DFT results

Q: What does HSE06-D3(BJ)//r2SCAN+rVV10 give for the reaction Ni* + Hacac(g) → Ni(acac)* + H* (on O) at a top Ni atom (originally bonded to 5 O) on bare NiO(100) (1.38 nm² cell) (remark: not checked against measurements)?
A: The reaction energy of the ligand's uptake is -1.28 eV.

Task: estimate the r2SCAN+rVV10 result for the reaction ScBr* + F* + SiBr4(g) → ScBr2* + SiFBr3(g) at a top Sc atom (originally bonded to 5 F) on ScF$_{3}$(100), fivefold site (1.62 nm² cell) (remark: not checked against measurements; a state may be metastable).
Answer: reaction energy of the ligand's uptake -0.53 eV

Q: What does HSE06-D3(BJ)//r2SCAN+rVV10 give for the reaction Hf(SCH3)* + F* + CH3SH(g) → Hf(SCH3)2* + HF(g) at a top Hf atom (originally bonded to 6 F) on HfF4(100) (1.52 nm² cell) (remark: not checked against measurements; a state may be metastable)?
A: The reaction energy of the ligand's uptake is 0.66 eV.

Task: estimate the rev-vdW-DF2//r2SCAN+rVV10 result for the reaction Zr* + F* + Hacac(g) → Zr(acac)* + HF(g) at a top Zr atom (originally bonded to 6 F) on β-ZrF$_{4}$ ($\bar{1}$11) surface (1.80 nm² cell) (remark: not checked against measurements).
Answer: reaction energy of the ligand's uptake -0.25 eV

Task: estimate the ωB97M-V//r2SCAN+rVV10 result for the reaction Al* + F* + Hhfac(g) → Al(hfac)* + HF(g) at a top Al atom (originally bonded to 5 F) on (11$\bar{2}$0)-oriented α-AlF$_{3}$ (1.39 nm² cell) (remark: not checked against measurements).
Answer: reaction energy of the ligand's uptake -1.32 eV

Q: What does ωB97M-V//r2SCAN+rVV10 give for the reaction Ni(CF3COO)* + Cl* + CF3COOH(g) → Ni(CF3COO)2* + HCl(g) at a top Ni atom (originally bonded to 5 Cl) on NiCl$_{2}$ (10$\bar{1}$4) surface (1.44 nm² cell) (remark: not checked against measurements)?
A: The reaction energy of the ligand's uptake is 0.15 eV.

Task: estimate the HSE06-D3(BJ)//r2SCAN+rVV10 result for the reaction Al(OCH3)2* + F* + Si(CH3)3(OCH3)(g) → Al(OCH3)3* + SiF(CH3)3(g) at a top Al atom (originally bonded to 4 F and 2 O) on AlOF in amorphous form (in a rebuilt form of the surface, 1.39 nm² cell) (remark: not checked against measurements; one site of one small amorphous model).
Answer: reaction energy of the ligand's uptake -0.23 eV

Task: estimate the r2SCAN+rVV10 result for the reaction Zn* + PMe3(g) → Zn(PMe3)* at a top Zn atom (originally bonded to 5 F) on ZnF2(110) (1.65 nm² cell) (remark: not checked against measurements).
Answer: reaction energy of the ligand's uptake -1.99 eV

Task: estimate the RPBE//r2SCAN+rVV10 result for the reaction Ru(CO)* + CO(g) → Ru(CO)2* at the added Ru atom (originally bonded to 3 Ru) on Ru(0001) (one adatom) (1.57 nm² cell) (remark: not checked against measurements; a state may be metastable; its electronic state is in doubt).
Answer: reaction energy of the ligand's uptake -1.58 eV

Task: estimate the r2SCAN+rVV10 result for the reaction Ga* + F* + Hacac(g) → Ga(acac)* + HF(g) at the added Ga atom (originally bonded to 6 F) on (01$\bar{1}$2) surface of GaF$_{3}$ with one extra GaF$_{3}$ unit (2.01 nm² cell) (remark: not checked against measurements).
Answer: reaction energy of the ligand's uptake -0.90 eV

Task: estimate the rev-vdW-DF2//r2SCAN+rVV10 result for the reaction Si* + F* + Hacnac(g) → Si(acnac)* + HF(g) (acnac = 4-iminopent-2-en-2-olate) at a top Si atom (originally bonded to 3 O and 1 F) on (101) surface of α-cristobalite SiO$_{2}$ with 4.9 F/nm² (1.63 nm² cell) (remark: not checked against measurements).
Answer: reaction energy of the ligand's uptake 0.29 eV

Task: estimate the ωB97M-V//r2SCAN+rVV10 result for the reaction Mg* + CH3CN(g) → Mg(CH3CN)* at a top Mg atom (originally bonded to 5 Cl) on MgCl$_{2}$ (10$\bar{1}$4) surface (1.56 nm² cell) (remark: not checked against measurements).
Answer: reaction energy of the ligand's uptake -0.91 eV

Q: What does RPBE//r2SCAN+rVV10 give for the reaction Sn(hfac)* + F* + Hhfac(g) → Sn(hfac)2* + HF(g) at a top Sn atom (originally bonded to 6 F) on SnF$_{4}$ (001) surface (1.65 nm² cell) (remark: not checked against measurements)?
A: The reaction energy of the ligand's uptake is 0.53 eV.

Task: estimate the r2SCAN+rVV10 result for the reaction Ca(Me2amd)* + H(Me2amd)(g) → Ca(Me2amd)2* + H* (on O) (Me2amd = N,N'-dimethylacetamidinate) at a top Ca atom (originally bonded to 5 O) on CaO(100) at zero adsorbate coverage (1.37 nm² cell) (remark: not checked against measurements; a state may be metastable).
Answer: reaction energy of the ligand's uptake -1.24 eV

Q: What does RPBE//r2SCAN+rVV10 give for the reaction HfCl3* + F* + SiCl4(g) → HfCl4* + SiFCl3(g) at a top Hf atom (originally bonded to 5 F and 1 O) on amorphous HfO$_{2}$ film surface carrying 6.7 fluorine atoms per nm² (1.19 nm² cell) (remark: not checked against measurements; a state may be metastable; one patch of a glass that a learned potential made; the surface is metastable, as it has a lower form)?
A: The reaction energy of the ligand's uptake is -0.21 eV.

Q: What does RPBE//r2SCAN+rVV10 give for the reaction GaCl2* + F* + HCl(g) → GaCl3* + HF(g) at a top Ga atom (originally bonded to 3 F and 2 O) on surface-fluorinated β-Ga$_{2}$O$_{3}$(010), 11.6 F nm⁻² (1.37 nm² cell) (remark: not checked against measurements; a state may be metastable; the surface is metastable, as it has a lower form)?
A: The reaction energy of the ligand's uptake is -0.21 eV.